Computed values

| formula | space group | method | shear modulus [GPa] | Young's modulus [GPa] |
|---|---|---|---|---|
| ZrTa$_{2}$C$_{2}$ | R$\bar{3}$m | r2SCAN | 166 | 408 |
| Sc$_{3}$ZnO | Pm$\bar{3}$m | r2SCAN | 83 | 199 |